DFT results

Task: estimate the r2SCAN+rVV10 result for a Pca2_1 Hf0.5Zr0.5O2(001) ferroelectric capacitor with Si-terminated CoSi2(001) electrodes under short-circuit boundary conditions (12 cation planes thick, ordered alloy, fluorite-type CoSi2 strained to fit the film, abrupt single-domain model, polarization counted from cubic fluorite, at the interface that the polarization points away from) (remark: not checked against measurements; the electrode is strained by up to 5.1%).
Answer: areal density of contacts from the film's O to the electrode's Si 7.6 per nm², shortest length of contacts from the film's O to the electrode's Si 1.68 Å, mean length of contacts from the film's O to the electrode's Si 1.68 Å, areal density of contacts from the film's Zr to the electrode's Si 11.4 per nm², shortest length of contacts from the film's Zr to the electrode's Si 3.16 Å and mean length of contacts from the film's Zr to the electrode's Si 3.31 Å